Simulation summary

tetragonal HgMgSi₂P₄ [I-4, tetragonal]; DFT-r2SCAN (remark: signs depend on the cell's orientation); purely electronic Pockels coefficient r63 3.04 pm/V; purely electronic Pockels coefficient r41 3.20 pm/V; purely electronic Pockels coefficient r13 -0.10 pm/V; purely electronic Pockels coefficient r51 -0.11 pm/V